First-principles data

- Ti3VSi2Ge2 (Pmmm, No. 47), at 12 gigapascals: DFT-PBE density of states N(E) averaged over approximately EF ± 0.2 eV 0.624 states/eV per atom
- 8H-ZnS, -0.5% isotropic strain within the (10-10) plane: DFT (LDA) hole effective mass (harmonic mean over directions) 0.366 mₑ [measured: unstrained ZnS (phase not stated): hole mass = 0.59 m_e]
- Lu2InGaO6 (P-3m1, No. 164): DFT-PBEsol conduction-band effective mass 0.24 mₑ
- simple cubic Sn: DFT-PBE (remark: doubtful) density of states N(E) averaged over approximately EF ± 0.2 eV 0.598 states/eV per atom
- KLuAg8Sb4 (C2/m, No. 12), at 3 gigapascals: DFT-PBE length of lattice vector a 16.38 Å, b-axis lattice constant 4.558 Å, unit cell dimension c 8.434 Å, mass density 8.553 g/cm^3, mean nearest-neighbor separation 2.863 Å, shortest bond length from K to its first coordination sphere 3.243 Å
- KNbSe2 (P63/mmc, No. 194), under biaxial strain of -3% in the (0001) plane, other dimensions fixed: PET-OMAD-S (machine-learned potential) E_strain 20.81 meV atom⁻¹, average in-plane stress (tensile positive) -5.274 GPa
- Sc4AlN5 (R-3m, No. 166), -3.6% isotropic strain within the (0001) plane: SCAN calculated band gap Eg 0.36 eV
- CuPt-ordered InGaAs2 (R3m), +1.2% biaxial strain in the (0001) plane: PBE0 (remark: doubtful: the run may have ended in a false, metastable or unconverged electronic or spin state) calculated direct band gap 1.035 eV [measured: unstrained Ga0.5In0.5As (alloy, F-43m): band gap = 0.75 eV]